First-principles data

A neutral Br-site vacancy (site 3 of 3) in SbOBr3 in C2/m (30-site supercell) was studied in DFT-LDA (remark: doubtful: the average over energy may be far from the value at the Fermi level itself, and can even change the other way), where its mean density of states in a window of roughly ±0.4 eV centred on EF equals 0.370 states/eV per atom.
strontium calcium tantalum oxide (Sr2CaTa3O9) in P4/mmm was studied in DFT-LDA, where its mean density of states in a window of roughly ±0.4 eV centred on EF equals 0.225 states/eV per atom.